First-principles data

* m-phase HfO2(001) on an amorphous SiO2 layer, Si atom (bonded to 4 O at 1.58 to 1.81 Å; 2.2 Å from the defect's centre; 4.0 Å into the amorphous SiO2 from the interface) at an O vacancy (charge +2; 3.5 Å into the amorphous SiO2 from the interface) in a stack: PBEsol ΔSCF on HSE06 geometries (remark: atoms' shifts narrowly missed their lab check; one small model of the interface; includes a wider rearrangement of the stack; atoms move off their sites; the frozen core made Si's shifts 12% too large in test molecules; not converged with the cell's size) core-level Si 2p binding-energy shift (relative to the mean line inside the amorphous SiO2 without the defect) 1.48 eV, initial-state part of the Si 2p shift (relative to the mean line inside the amorphous SiO2 without the defect) 1.61 eV
* the second intermediate in the aqueous cleavage of the Ge-O bond of GeCl3-OGeH3 (a cluster model of GeO2) by HF with H3O⁺, 3 further explicit waters, etchant at 1 mol/L, its parts already together, associative path; at this point: adduct: B3LYP-D4/C-PCM Ge-O distance (bond to the leaving group) 1.845 Å, Ge-F distance (new bond) 1.877 Å, angle between the new bond and the bond to the leaving group 85 degrees
* amorphous In2O3, O atom (neighbours In at 2.16 Å (which has 5 O), In at 2.16 Å (5 O), In at 2.23 Å (5 O), In at 2.28 Å (5 O); 2.29 Å from the defect) at an O vacancy (charge +2; the missing O was bonded to 4 In; nearest metals In at 2.2 Å, In at 2.4 Å, In at 2.4 Å, In at 2.7 Å and In at 4.0 Å), 1 eV broadening, energy scale calibrated to ZnO's measured peak: LAK with a full core hole on r2SCAN geometries (remark: such values missed their lab check; a learned potential made the glass) onset of the O K-edge absorption (where the cross-section reaches 0.25 Mb) 531.58 eV, centroid of the O K-edge absorption (over 528 to 548 eV) 538.26 eV, peak energy of the O K-edge absorption (1st of 2 peaks) 533.6 eV, peak energy of the O K-edge absorption (2nd of 2 peaks) 539.3 eV
* gas-phase dissociation C2HCl3⁻ → CCl2CH⁻ (as loosely held pieces) + Cl, parent molecule: trichloroethylene: ωB97M-V//ωB97X-D3(BJ) (remark: not checked against measurements) dissociation energy at 0 K 1.49 eV